clean TiN(100), reaction [C6H6N]* + InCp → C5H5* + [C6H6N]In (InCp = (cyclopentadienyl)indium) at a full inhibitor layer of aniline (bound by aniline → C6H6N* + ½ H2; 4.5 per nm²), 1.78 nm² slab cell, gas phase at 10 Pa / transition-state theory on r2SCAN+rVV10 (remark: not checked against measurements; from a constrained structure, not a true saddle; with estimated vibrations) / log10 of the fraction of impinging molecules that react at 250 °C: -40.1